r²SCAN+rVV10 gives C12H13O9Rb [P-1] a C11 of 34.5 GPa, a C12 of 17.0 GPa, a C13 of 15.0 GPa, a C22 of 86.4 GPa, a C23 of 12.5 GPa and a C33 of 36.7 GPa.
r²SCAN+rVV10 gives Bi2In4S9 [P2_1/m, No. 11] a C46 of 0.6 GPa.
r²SCAN+U gives brownmillerite-type Ca2MnAlO5 a C11 of 190 GPa, a C12 of 119 GPa, a C13 of 98.1 GPa, a C22 of 222 GPa, a C23 of 77.7 GPa and a C33 of 244 GPa.
r²SCAN predicts that Ba6YCu3O11 [Cm, No. 8] has a C11 of 94.7 GPa, a C12 of 68.2 GPa, a C13 of 54.0 GPa, a C22 of 137 GPa, a C23 of 53.3 GPa and a C33 of 187 GPa.